Computed values

[r²SCAN] Nb5Ga2Ge (niobium gallium germanide) (space group I4/mcm, #140): E_f = -0.5 eV/atom
[r²SCAN] Y3Pd4Sn4 (space group Immm): E_f = -0.9 eV/atom
[r²SCAN] Pt2Zn3Al (space group Fd-3m): E_f = -0.6 eV/atom
[r²SCAN+U+rVV10] KHgMnBr5 (potassium mercury manganese bromide) (space group C2/c, #15): E_f = -1.1 eV/atom